| crystal | case | functional | remark | surface-normal component of the infrared intensity per cell [km/mol] |
|---|---|---|---|---|
| α-cristobalite SiO2(101) with 4.9 single silanols per nm² | band of the O-H stretch of hydrogen-bonded OH bonded to Si (the lower in wavenumber of 2 such; one mode per cell) at the reacting site before the step Zr-O-H* + HfCl4 → Zr-O-HfCl3* + HCl (earlier: ZrCl4 binds at O-H and loses Cl as HCl, then H2O replaces the grafted group's Cl with OH, releasing HCl (three times)), 1.6 nm² cell | r²SCAN+rVV10 | not checked against measurements | 95 |